We ran PBEsol+DMFT on Ti substituting for In in φ-AgIn2 (space group I4/mcm) (1 in 16) and found that its largest lasting moment of a d shell in the paramagnet is 0.776 μB and its largest instantaneous moment of a d shell is 1.851 μB.

We ran PBEsol+DMFT on a (100)-oriented tetragonal Fe2PtNi surface (space group I4/mmm, no. 139) (thickness t = 3.6 Å) and found that its largest lasting moment of a d shell in the paramagnet is 2.875 μB and its largest instantaneous moment of a d shell is 2.987 μB.

When the (0001) surface of MgCoO3 (space group R-3) (9.0 Å film) is calculated with PBEsol+DMFT, the largest lasting moment of a d shell in the paramagnet is 0.983 μB and the largest instantaneous moment of a d shell is 1.566 μB.

We ran PBEsol+DMFT on rhombohedral CrRuFeGe (space group R3m, no. 160) and found that its largest lasting moment of a d shell in the paramagnet is 2.290 μB and its largest instantaneous moment of a d shell is 2.787 μB.